Simulation summary

DFT-HSE06 predicts that CaMnF6(100) surface (C2/m, #12) (3.9 Å thin film) has an ionization energy of 9.91 eV.
DFT-r2SCAN gives Ba2AuN(11-20) surface (R-3m, #166) (10.0 Å thin film) an ionization energy of 2.58 eV.
DFT-HSE06 gives ordered In0.75Ga0.25P(100) surface (I-42m, #121) (5.8 Å thin film) an ionization energy of 5.55 eV.
DFT-r2SCAN gives MgBeSe2(110) surface (I-42d, #122) (10.0 Å thin film) an ionization energy of 6.32 eV.